At the PBEsol on HSE06 geometries level, Ca on Al's site next to Si on Al's site in wurtzite AlN [P63mc] (charge +1, spin 1/2, about C1 symmetry) shows a total spin population on the Al atoms of 0.01 electrons, a total spin population on the Ca atoms of 0.05 electrons, a total spin population on the N atoms of 0.94 electrons and a total spin population on the Si atoms of 0.00 electrons.